Simulation summary

formula & case & method & remark & log10 of the uptake rate ratio of Cu(111) to SiOCH at 150 °C & log10 of the uptake rate ratio of Cu(111) to SiOCH at 250 °C & log10 of the uptake rate ratio of Cu(111) to SiOCH at 350 °C \\
\hline
bare Cu(111) versus methylated amorphous SiO$_{2}$ (a model of SiOCH), with 2.8 Si-CH$_{3}$ and 1.4 OH per nm² & initial uptake of tris(dimethylamino)silane with no inhibitor, 10 Pa precursor partial pressure & transition-state theory on optB88-vdW//r²SCAN+rVV10 (no better than guessing on published processes) & r2SCAN+rVV10 missed its lab check on sticking probabilities; first steps on ideal surfaces, not a film's selectivity; one patch of a glass that a learned potential made; the slab may have a lower form; this approach missed its lab check on selectivity; uptake on Cu(111) may be too high; uptake on SiOCH may be too high & 1.8 & 2.4 & 2.2 \\